| Crystal | Symmetry | Functional | Result |
|---|---|---|---|
| VMn11Ga2Al2 | R-3m | DFT-r2SCAN | average Bader charge of V 0.56 e; average Bader charge of Mn 0.03 e; average Bader charge of Ga -0.65 e; average Bader charge of Al 0.23 e |
| orthorhombic Ce1 Fe1 H5 | No. 71 | DFT-r2SCAN | magnetic polarization J 0.076 T; spin polarization ratio at the Fermi level 79 % |
| triclinic C10H9ClN4S | No. 2 | r²SCAN+rVV10 | elastic constant C45 1.5 GPa; elastic constant C46 -1.4 GPa; elastic constant C56 -0.7 GPa |
| orthorhombic Ca2 Cu2 Mg1 | No. 71 | DFT-r2SCAN | unscreened intraband plasma energy 5.40 eV; lowest of the three principal unscreened plasma energies 4.74 eV; lowest plasmon excitation energy 10.01 eV; LSPR quality factor −ε′/ε″ (λ = 633 nm) 1.6; solar-weighted absorptance of an optically thick sample 24 %; visible transmittance T_vis at a film thickness of 10 nm 47 % |
| Zn2FeWO6 | P21/c | r²SCAN+U | ΔE to next VB (same spin) 0.00 eV |
| orthorhombic Au2 Ir1 Zn3 | No. 65 | DFT-r2SCAN | average Bader charge of Ir -0.74 e; average Bader charge of Au -0.53 e; average Bader charge of Zn 0.60 e |
| triclinic C16H28CuN2O10S4 | No. 2 | r²SCAN+rVV10 | average Bader charge of N -1.12 e; average Bader charge of H 0.24 e; average Bader charge of Cu 0.71 e; average Bader charge of C 0.48 e; average Bader charge of O -1.23 e; average Bader charge of S -0.13 e |
| rhombohedral ordered Zr0.5Ti0.5Mn2 | No. 160 | DFT-r2SCAN | local magnetic moment on Zr -0.50 Bohr magnetons; local magnetic moment on Ti -1.16 Bohr magnetons |